First-principles data

Y-Ni-Au-Al compound Y2NiAuAl4 (Amm2, No. 38) by DFT (r2SCAN) -> resistivity times mean free path along worst axis 42.5 ×10⁻¹⁶ Ω m²
Cu-Au-Ga compound CuAu14Ga (Amm2, No. 38) by DFT (r2SCAN) -> resistivity times mean free path along worst axis 13.2 ×10⁻¹⁶ Ω m²
Ca-Mg-Rh compound CaMg3Rh4 (P4/mmm, No. 123) by DFT (r2SCAN) -> resistivity times mean free path along worst axis 9.89 ×10⁻¹⁶ Ω m²
Sr3Au2Ge4 (strontium gold germanide) (C2/m, No. 12) by DFT (r2SCAN) -> resistivity times mean free path along worst axis 74.9 ×10⁻¹⁶ Ω m²
In3Se4 (indium selenide) (R-3m, No. 166) by r²SCAN+rVV10 -> resistivity times mean free path along worst axis 277 ×10⁻¹⁶ Ω m²
KRa4F10 (potassium radium fluoride) (I4/m, No. 87) by DFT (r2SCAN) -> resistivity times mean free path along worst axis 103 ×10⁻¹⁶ Ω m², spin polarisation of current -100 %
LuUCu4Si4 (lutetium uranium copper silicide) (P4/mmm, No. 123) by DFT (r2SCAN) -> resistivity times mean free path along worst axis 55.5 ×10⁻¹⁶ Ω m²
Ta-Nb-Cr compound Ta4Nb3Cr (P4/mmm, No. 123) by DFT (r2SCAN) -> resistivity times mean free path along worst axis 16.3 ×10⁻¹⁶ Ω m²
Ti-Co-Pt compound TiCoPt2 (I4/mmm, No. 139) by DFT (r2SCAN) -> resistivity times mean free path along worst axis 17.2 ×10⁻¹⁶ Ω m², spin polarisation of current 11 %
BaPdPtSb2 (barium palladium platinum antimonide) (I4/mmm, No. 139) by r²SCAN+rVV10 -> resistivity times mean free path along worst axis 51.2 ×10⁻¹⁶ Ω m²
YZrNi4Ga2 (P-6m2) by DFT (r2SCAN) -> resistivity times mean free path along worst axis 19.4 ×10⁻¹⁶ Ω m²
Ti-Cu-Au compound Ti4Cu3Au (P4mm, No. 99) by DFT (r2SCAN) -> resistivity times mean free path along worst axis 20.6 ×10⁻¹⁶ Ω m²
LaYC (lanthanum yttrium carbide) (Pmmn, No. 59) by r²SCAN+rVV10 -> resistivity times mean free path along worst axis 44.7 ×10⁻¹⁶ Ω m², spin polarisation of current -44 %
CaPt2Zn2 (I4/mmm) by DFT (r2SCAN) -> resistivity times mean free path along worst axis 43.7 ×10⁻¹⁶ Ω m²
Rh4BeSi2 (rhodium beryllium silicide) (P4/mmm, No. 123) by DFT (r2SCAN) -> resistivity times mean free path along worst axis 10.7 ×10⁻¹⁶ Ω m²
CuZnTe2 (copper zinc telluride) (I-42d, No. 122) by r²SCAN+rVV10 -> resistivity times mean free path along worst axis 17.7 ×10⁻¹⁶ Ω m²
YbCu2 (Imma) by DFT (r2SCAN) -> resistivity times mean free path along worst axis 17.2 ×10⁻¹⁶ Ω m²
Cu14ZnGa (Amm2) by DFT (r2SCAN) -> resistivity times mean free path along worst axis 9.01 ×10⁻¹⁶ Ω m²
Ti4GaAl5 (P4/m) by DFT (r2SCAN) -> resistivity times mean free path along worst axis 16.4 ×10⁻¹⁶ Ω m²
La-Ni-Ga compound La4Ni3Ga (Pmm2, No. 25) by DFT (r2SCAN) -> resistivity times mean free path along worst axis 35.2 ×10⁻¹⁶ Ω m²
Mn-Rh-Pt compound MnRhPt2 (Cmmm, No. 65) by DFT (r2SCAN) -> resistivity times mean free path along worst axis 13.7 ×10⁻¹⁶ Ω m²
Co-Rh-Pt compound CoRh2Pt (P4/mmm, No. 123) by DFT (r2SCAN) -> resistivity times mean free path along worst axis 6.87 ×10⁻¹⁶ Ω m², spin polarisation of current -3 %
Ba-Co-Al compound BaCoAl4 (Pmma, No. 51) by DFT (r2SCAN) -> resistivity times mean free path along worst axis 28.9 ×10⁻¹⁶ Ω m²
Y-Ti-Nb compound YTi2Nb (P4/mmm, No. 123) by DFT (r2SCAN) -> resistivity times mean free path along worst axis 14.6 ×10⁻¹⁶ Ω m²
CsRh5Te8 (cesium rhodium telluride) (C2/m, No. 12) by r²SCAN+rVV10 -> resistivity times mean free path along worst axis 127 ×10⁻¹⁶ Ω m²
Ca5In4Ge (P4/mmm) by DFT (r2SCAN) -> resistivity times mean free path along worst axis 19.7 ×10⁻¹⁶ Ω m²
Ni3B (trinickel boride) (Cmcm, No. 63) by DFT (r2SCAN) -> resistivity times mean free path along worst axis 9.41 ×10⁻¹⁶ Ω m²
Sc-In compound Sc3In (Pmmn, No. 59) by DFT (r2SCAN) -> resistivity times mean free path along worst axis 39.7 ×10⁻¹⁶ Ω m², spin polarisation of current 14 %
Y2Pt4ZnGe3 (yttrium platinum zinc germanide) (P-4m2, No. 115) by DFT (r2SCAN) -> resistivity times mean free path along worst axis 28.9 ×10⁻¹⁶ Ω m²
Ti-Ru-Zn compound Ti5RuZn4 (P4/mmm, No. 123) by DFT (r2SCAN) -> resistivity times mean free path along worst axis 52.1 ×10⁻¹⁶ Ω m²
IrZnB (P21/m) by DFT (r2SCAN) -> resistivity times mean free path along worst axis 29.7 ×10⁻¹⁶ Ω m²
CaMg4Au2 (P42/mnm) by DFT (r2SCAN) -> resistivity times mean free path along worst axis 19.1 ×10⁻¹⁶ Ω m²